NHNH on W(110) / optB88-vdW//rev-vdW-DF2 (remark: the same calculation in rev-vdW-DF2 missed its lab check) / chemisorption or physisorption energy (negative if bound): -3.80 eV / formation energy referenced to gas-phase NH3 and H2: -0.63 eV